Formula	Space group	Case	Theory	Remark	Result
Ge2S3Se	P3m1	on the lattice of Pt2S3Se	vdW-DF-C09	-	density of states N(E) averaged over approximately E_F ± 0.2 eV 0.196 states/eV per atom
In2GaN3	Cm	-	PET-OMAD-S (machine-learned potential)	-	heat of formation -0.17 eV/atom
Pb2SeCTe5	P3m1	on the lattice of Ge2SeCTe5	rVV10	-	mean nearest-neighbour distance 2.867 Å
NaSnP	P63mc	+1% biaxial strain in the (10-10) plane	RPBE	-	directionally averaged hole effective mass (harmonic mean) 0.457 m_0; strain-induced change in total energy 0.991 meV atom⁻¹; mean biaxial stress (tension positive) 0.585 GPa
FeBr3	R-3	-1.2% biaxial strain in the (0001) plane	rVV10	-	net magnetic moment μ 0.00 Bohr magnetons per atom
double perovskite Ba2CaOsO6	-	-	WC	not the ground state	density of states N(E) averaged over approximately E_F ± 0.2 eV 0.541 states/eV per atom; electron spin polarization in an energy window around E_F 54.77 %; largest atomic spin magnetic moment 0.886 μ_B
PbGeCl4	R-3m	-	PET-OMat-S (machine-learned potential)	-	volume per atom 26.7 Å3/atom
Co3IrSi4	R3	-	r2SCAN	doubtful: it includes the strain energy of another functional's geometry	heat of formation -0.50 eV/atom